Calculated properties

MACE-MPA-0 (machine-learned potential) predicts that MgCN2 (R-3m) (+2% biaxial strain in the (0001) plane, other dimensions held) has a total energy per atom referenced to zero strain of 6.655 meV atom⁻¹ and a mean in-plane stress (negative in compression) of 4.416 GPa.